Calculated properties

* hexagonal CrSi<sub>2</sub>, uniaxially strained by -2.4% along [0001]: LDA strain energy 8.728 meV per atom, applied uniaxial stress (σ > 0 for tension) -10.37 GPa
* tetragonal BaIn<sub>2</sub> (P4/nmm, no. 129), uniaxially strained by -3% along [110]: PBEsol (remark: doubtful) strain energy 3.537 meV per atom
* ZnHgBr<sub>4</sub>, two-dimensional crystal, strained +3.6% along both in-plane axes: PET-MAD-S 1.6 (machine-learned potential) strain energy 15.47 meV per atom, mean normal membrane stress (tension positive) 1.444 N/m
* rhombohedral Yb<sub>2</sub>RbTlS<sub>2</sub>Se<sub>2</sub> (R3m, no. 160), under biaxial strain of -1.2% in the (0001) plane: PET-OMat-S (machine-learned potential) strain energy 2.259 meV per atom, direction-averaged in-plane stress σ<sub>ip</sub> (positive for tension) -1.092 GPa
* hexagonal SrGa<sub>2</sub> (P6/mmm, no. 191), -4.5% [1-100] uniaxial strain, lateral dimensions fixed: optB88-vdW (remark: doubtful) strain energy 20.40 meV per atom
* orthorhombic PtNiGeSi (Pmn2<sub>1</sub>, no. 31), under biaxial strain of +0.75% in the (100) plane: MACE-MPA-0 (machine-learned potential) strain energy 0.649 meV per atom, direction-averaged in-plane stress σ<sub>ip</sub> (positive for tension) 0.953 GPa
* cubic Na<sub>3</sub>As (Fm-3m, no. 225), uniaxially strained by -0.5% along [110]: PBEsol strain energy 0.116 meV per atom, applied uniaxial stress (σ > 0 for tension) -0.147 GPa
* WMoTe4, sheet, -2% uniaxial strain along a shortest lattice vector: MACE-MPA-0 (machine-learned potential) strain energy 2.738 meV per atom, uniaxial stress as force per unit width (positive for tension) -1.216 N/m
* orthorhombic LaBi<sub>2</sub> (Cmce, no. 64), under biaxial strain of -2% in the (010) plane: PET-OMat-S (machine-learned potential) strain energy 9.272 meV per atom, direction-averaged in-plane stress σ<sub>ip</sub> (positive for tension) -2.245 GPa
* HgMgSeTe (R3m), +6.75% shear strain between [11-20] and [0001]: CHGNet 0.3.0+D3(BJ) (machine-learned potential) (remark: doubtful: it relaxed to a cell whose proportions differ from the given one's by over 8%) strain energy -2.483 meV per atom, tangential stress -0.094 GPa
* Ga<sub>4</sub>Se<sub>3</sub>S, two-dimensional crystal, strained -1% along both in-plane axes: PET-OMat-S (machine-learned potential) strain energy 1.758 meV per atom, mean normal membrane stress (tension positive) -0.928 N/m
* In2Ga2P3As (R3m), +1.5% biaxial strain in the (0001) plane: RPBE strain energy 4.261 meV per atom, direction-averaged in-plane stress σ<sub>ip</sub> (positive for tension) 1.763 GPa
* orthorhombic GeSi<sub>2</sub>N<sub>4</sub> (Imma, no. 74), uniaxially strained by +2.4% along [100]: GFN1-xTB (tight binding) strain energy 6.171 meV per atom, applied uniaxial stress (σ > 0 for tension) 8.581 GPa
* BiSbSe<sub>3</sub>, two-dimensional crystal, strained -2% along both in-plane axes: PBEsol strain energy 7.024 meV per atom, mean normal membrane stress (tension positive) -1.938 N/m
* Mo3WS8 (Imm2), +2% biaxial strain in the (010) plane, other dimensions held: rev-vdW-DF2 strain energy 11.62 meV per atom, direction-averaged in-plane stress σ<sub>ip</sub> (positive for tension) 5.211 GPa
* FeB-type TiSi (Pnma), -1% uniaxial strain along [100]: MACE-MPA-0 (machine-learned potential) strain energy 0.613 meV per atom, applied uniaxial stress (σ > 0 for tension) -1.370 GPa
* rhombohedral B<sub>5</sub>N<sub>4</sub>P (R3m, no. 160), under biaxial strain of -1.5% in the (0001) plane: GFN1-xTB (tight binding) strain energy 7.685 meV per atom, direction-averaged in-plane stress σ<sub>ip</sub> (positive for tension) -11.74 GPa
* wolframite-type ScTaO4 (P2/c), -4.5% biaxial strain in the (001) plane: PBEsol strain energy 49.72 meV per atom, direction-averaged in-plane stress σ<sub>ip</sub> (positive for tension) -16.13 GPa
* BaH2 (Pnma), +1.2% uniaxial strain along [100]: optB88-vdW strain energy 0.352 meV per atom, applied uniaxial stress (σ > 0 for tension) 0.512 GPa
* trigonal Al<sub>2</sub>PAs (P3m1, no. 156), under biaxial strain of -3% in the (11-20) plane: SevenNet-0 (machine-learned potential) strain energy 16.31 meV per atom, direction-averaged in-plane stress σ<sub>ip</sub> (positive for tension) -3.871 GPa
* ε-In<sub>2</sub>S<sub>3</sub>, under biaxial strain of +1% in the (10-10) plane: PBE strain energy 1.290 meV per atom, direction-averaged in-plane stress σ<sub>ip</sub> (positive for tension) 0.982 GPa
* rhombohedral Al<sub>4</sub>C<sub>3</sub> (R-3m, no. 166), under biaxial strain of -1.5% in the (0001) plane: CHGNet 0.3.0 (machine-learned potential) strain energy 5.103 meV per atom, direction-averaged in-plane stress σ<sub>ip</sub> (positive for tension) -4.331 GPa
* SnGe2O6 (C2), -2.4% biaxial strain in the (001) plane: TPSS strain energy 3.087 meV per atom, direction-averaged in-plane stress σ<sub>ip</sub> (positive for tension) -1.124 GPa
* tetragonal Si<sub>2</sub>GeSn (P-4m2, no. 115), under biaxial strain of -1.2% in the (001) plane: PET-OMat-S (machine-learned potential) strain energy 2.389 meV per atom, direction-averaged in-plane stress σ<sub>ip</sub> (positive for tension) -1.301 GPa
* monoclinic Ga<sub>3</sub>AlAs<sub>4</sub> (Pm, no. 6), +3% shear deformation between [001] and [100]: GFN1-xTB (tight binding) strain energy 1.476 meV per atom, tangential stress 0.688 GPa
* TiSSe, sheet, +2% biaxial strain in its plane: PET-OMat-S (machine-learned potential) strain energy 6.133 meV per atom, mean normal membrane stress (tension positive) 1.366 N/m
* TlI (Fm-3m), +0.5% biaxial strain in the (001) plane: PET-OMat-S (machine-learned potential) strain energy 0.241 meV per atom, direction-averaged in-plane stress σ<sub>ip</sub> (positive for tension) 0.169 GPa
* tetragonal Al<sub>5</sub>P<sub>3</sub>As<sub>2</sub> (I-4m2, no. 119), under biaxial strain of -1.5% in the (110) plane: PET-OMat-S+D3(BJ) (machine-learned potential) strain energy 3.596 meV per atom, direction-averaged in-plane stress σ<sub>ip</sub> (positive for tension) -1.829 GPa
* tetragonal GeSc<sub>2</sub>Se<sub>2</sub>Te<sub>2</sub> (I-4m2, no. 119), under biaxial strain of -1.6% in the (001) plane: SevenNet-l3i5 (machine-learned potential) strain energy 5.652 meV per atom, direction-averaged in-plane stress σ<sub>ip</sub> (positive for tension) -2.233 GPa
* rutile MgF<sub>2</sub>, under biaxial strain of -2% in the (001) plane: SevenNet-0 (machine-learned potential) strain energy 4.892 meV per atom, direction-averaged in-plane stress σ<sub>ip</sub> (positive for tension) -3.586 GPa
* monoclinic In<sub>3</sub>N<sub>2</sub>P (Cm, no. 8), +5.4% shear deformation between [001] and [010]: MS2 strain energy 5.399 meV per atom, tangential stress 1.703 GPa
* orthorhombic CrWN<sub>2</sub> (Pmm2, no. 25), +3% shear deformation between [010] and [001]: PET-OMAD-S (machine-learned potential) strain energy 3.991 meV per atom, tangential stress 5.003 GPa